Computed values

MnRu2Co [P3m1] by GGA-PBEsol => ΔE<sub>f</sub> 0.08 eV per atom
GeSi<sub>2</sub>N<sub>4</sub> [Imma], biaxial ε<sub>∥</sub> = +0.8%, (001) plane by SevenNet-l3i5 (machine-learned potential) => elastic strain energy 1.714 meV per atom, direction-averaged in-plane stress σ<sub>ip</sub> (positive for tension) 3.809 GPa
Cs<sub>2</sub>NaAlH<sub>6</sub> [Fm-3m] by HSE03 => computed bandgap energy 3.09 eV
NbNi<sub>2</sub>In [P4/mmm] by GGA-PBEsol => a-axis lattice constant 3.133 Å, unit-cell parameter c 6.022 Å, density 9.132 g cm⁻³, mean nearest-neighbour (NN) spacing 2.629 Å
KCuNbN<sub>2</sub> [P-4m2] by PET-OMat-S (machine-learned potential) => softest optical mode frequency at q = 0 (negative if unstable) 64.94 1/cm
In<sub>3</sub>Al<sub>2</sub>P<sub>5</sub> [R3m] by GGA-PBE => hole effective mass m<sub>h</sub>* harmonically averaged over directions 0.230 mₑ
HgZn<sub>3</sub>S<sub>3</sub>Se [P3m1] by GGA-PBEsol => average volume per atom 21.5 Å^3/atom
Li<sub>7</sub>VAs<sub>4</sub> [C2/c], under +1.2% shear between [100] and [010] by GGA-PBEsol => electron effective mass 1.57 mₑ
HfZrTiN3 [Imm2], -0.75% uniaxial strain along [100] by GGA-PBEsol => a-axis lattice constant 3.112 Å, lattice constant b 4.446 Å, unit-cell parameter c 9.426 Å, density 9.158 g cm⁻³, mean nearest-neighbour (NN) spacing 2.182 Å, min. N–1NN distance 2.169 Å
Zn<sub>2</sub>Ga<sub>2</sub>O<sub>5</sub> [P6<sub>3</sub>/mmc] by GGA-PBE => ΔE<sub>f</sub> -1.62 eV per atom
Bi<sub>2</sub>Te<sub>2</sub>S, isolated sheet by GGA-PBE => a-axis lattice constant 4.283 Å, mean nearest-neighbour (NN) spacing 3.040 Å, out-of-plane distance between the outermost atoms 7.084 Å
TaRuCoAl [P4mm] by GGA-PBEsol => average volume per atom 13.6 Å^3/atom